When a missing Mo atom (VMo) in molybdenum silicide Mo3Si in Pm-3n, no. 223 is calculated with PBEsol + transition-state theory with r2SCAN vibrations (remark: the same calculation in r2SCAN missed its lab check on diffusion in compounds), the log10(D_defect / cm² s⁻¹) at 300 °C is -14.4.